Calculated properties

When Sn2PbO3 (P4/nmm, no. 129) (uniaxial strain ε = +1.5% along [001]) is calculated with DFT (LDA), the volume is 17.7 Å³/atom.
When SnAu4Sb (R3, no. 146) (under an applied pressure of 8 GPa) is calculated with DFT-r2SCAN, the volume is 19.4 Å³/atom.